Relaxed structures from a DFT study of these cases:
- the reaction Ni* + CH3OH(g) → Ni(OCH3)* + H* (on O) at a top Ni atom (originally bonded to 5 O) on bare NiO(100)
- a top Ni atom (originally bonded to 5 O) carrying 1 OCH3 (the surface has 1 H on its O atoms) on bare NiO(100)

They can include metastable forms and reference structures, such as a clean host or a free molecule. Learned potentials proposed many of the starting structures, and made any amorphous part.

A slab (CH4Ni80O81), relaxed in r2SCAN+rVV10 with the first 64 atoms held:
166
Lattice="11.7531 0 0 2.9383 11.7208 0 0 0 27.5" pbc="T T F"
O 0 0.001 6
O 2.938 0.001 6
O 5.876 0.001 6
O 8.815 0.001 6
Ni 1.469 1.471 6.013
Ni 4.407 1.471 6.012
Ni 7.346 1.471 6.012
Ni 10.284 1.471 6.012
O 2.938 2.932 6
O 5.876 2.932 6
O 8.815 2.932 6
O 11.753 2.932 6
Ni 1.469 4.401 6.013
Ni 4.407 4.401 6.013
Ni 7.346 4.401 6.013
Ni 10.284 4.401 6.013
O 2.938 5.862 6
O 5.876 5.862 6
O 8.815 5.862 6
O 11.753 5.862 6
Ni 4.407 7.331 6.013
Ni 7.346 7.331 6.013
Ni 10.284 7.331 6.013
Ni 13.222 7.331 6.013
O 2.938 8.792 6
O 5.877 8.792 6
O 8.815 8.792 6
O 11.753 8.792 6
Ni 4.407 10.261 6.013
Ni 7.346 10.261 6.013
Ni 10.284 10.261 6.013
Ni 13.222 10.261 6.013
Ni 2.938 2.915 8.049
Ni 5.877 2.915 8.049
Ni 8.815 2.915 8.049
Ni 11.753 2.915 8.049
Ni 2.938 5.845 8.049
Ni 5.877 5.845 8.049
Ni 8.815 5.845 8.049
Ni 11.753 5.845 8.049
Ni 2.938 8.775 8.049
Ni 5.877 8.775 8.049
Ni 8.815 8.775 8.049
Ni 11.753 8.775 8.049
Ni 2.938 11.705 8.049
Ni 5.876 11.705 8.049
Ni 8.815 11.705 8.049
Ni 11.753 11.705 8.049
O 1.469 1.448 8.062
O 4.407 1.448 8.061
O 7.346 1.448 8.061
O 10.284 1.448 8.062
O 1.469 4.378 8.062
O 4.407 4.378 8.062
O 7.346 4.378 8.062
O 10.284 4.378 8.062
O 4.407 7.308 8.062
O 7.346 7.308 8.062
O 10.284 7.308 8.062
O 13.222 7.308 8.062
O 4.407 10.238 8.062
O 7.346 10.238 8.062
O 10.284 10.238 8.062
O 13.222 10.238 8.062
Ni 1.469 1.442 10.13
Ni 4.407 1.441 10.13
Ni 7.346 1.442 10.13
Ni 10.284 1.441 10.13
O 2.941 2.907 10.131
O 5.878 2.906 10.131
O 8.818 2.907 10.13
O 11.754 2.905 10.13
Ni 1.47 4.372 10.129
Ni 4.408 4.373 10.13
Ni 7.345 4.372 10.13
Ni 10.284 4.371 10.13
O 2.937 5.839 10.131
O 5.874 5.836 10.132
O 8.813 5.837 10.13
O 11.751 5.836 10.13
Ni 4.408 7.302 10.14
Ni 7.345 7.302 10.13
Ni 10.284 7.302 10.13
Ni 13.224 7.303 10.13
O 2.941 8.767 10.138
O 5.879 8.767 10.13
O 8.818 8.767 10.13
O 11.756 8.767 10.13
Ni 4.407 10.23 10.132
Ni 7.345 10.232 10.129
Ni 10.284 10.232 10.13
Ni 13.224 10.231 10.132
O 2.936 11.697 10.131
O 5.873 11.697 10.131
O 8.814 11.698 10.129
O 11.752 11.698 10.131
O 1.47 1.435 12.199
O 4.409 1.436 12.198
O 7.348 1.436 12.199
O 10.284 1.433 12.2
Ni 2.937 2.898 12.211
Ni 5.877 2.898 12.212
Ni 8.815 2.897 12.212
Ni 11.752 2.897 12.211
O 1.464 4.363 12.194
O 4.406 4.364 12.199
O 7.345 4.363 12.197
O 10.282 4.365 12.199
Ni 2.94 5.83 12.215
Ni 5.875 5.83 12.217
Ni 8.814 5.828 12.212
Ni 11.752 5.827 12.21
O 4.409 7.293 12.223
O 7.35 7.293 12.199
O 10.286 7.296 12.198
O 13.224 7.299 12.199
Ni 2.942 8.754 12.227
Ni 5.876 8.756 12.212
Ni 8.814 8.759 12.211
Ni 11.752 8.759 12.212
O 4.402 10.225 12.202
O 7.347 10.229 12.194
O 10.284 10.227 12.199
O 13.222 10.224 12.201
Ni 2.938 11.688 12.213
Ni 5.877 11.688 12.211
Ni 8.815 11.69 12.211
Ni 11.753 11.689 12.212
Ni 1.469 1.414 14.247
Ni 4.408 1.412 14.246
Ni 7.345 1.413 14.247
Ni 10.284 1.413 14.248
Ni 1.464 4.337 14.241
Ni 4.407 4.342 14.241
Ni 7.348 4.341 14.246
Ni 10.281 4.343 14.247
Ni 7.344 7.278 14.247
Ni 10.279 7.274 14.246
Ni 13.21 7.267 14.236
O 5.898 8.766 14.241
Ni 4.415 10.208 14.247
Ni 7.349 10.207 14.243
Ni 10.282 10.204 14.247
Ni 13.216 10.211 14.248
O 2.94 2.882 14.264
O 5.874 2.881 14.264
O 8.816 2.881 14.263
O 11.75 2.882 14.263
O 2.913 5.794 14.254
O 5.895 5.792 14.263
O 8.815 5.813 14.263
O 11.748 5.813 14.262
Ni 4.422 7.277 14.325
O 8.817 8.742 14.26
O 11.75 8.741 14.265
O 2.914 8.762 14.297
O 2.94 11.676 14.265
O 5.875 11.678 14.26
O 8.817 11.675 14.263
O 11.751 11.675 14.263
O 4.291 7.434 16.394
H 3.475 7.955 16.416
H 3.271 5.654 16.792
H 5.039 5.651 16.998
C 4.128 6.228 17.152
H 4.018 6.461 18.213
